Calculations on AlP<sub>3</sub>N<sub>4</sub> in Pmm2 with PBE+D3(BJ) yield a density of electronic states g(E) within roughly 0.2 eV on either side of the Fermi level of 0.279 states/eV per atom.
With BLYP, we obtain for CoPdB in Ima2 a volume of 11.2 A^3/atom.
With PET-OMat-S (machine-learned potential), we obtain for AgCuAl3 in P3m1 a volume of 16.6 A^3/atom.
Calculations on Ta<sub>2</sub>NbC<sub>3</sub> in Immm (uniaxial strain ∥ [100]: -1.2%) with DFT-PBEsol yield a lattice constant a of 3.105 angstrom, a b of 4.452 angstrom, a lattice constant c of 9.474 angstrom, a ρ<sub>calc</sub> of 12.45 g/cc, a mean distance to the closest neighbouring atom of 2.210 angstrom and a d<sub>min</sub>(Ta–first shell) of 2.206 angstrom.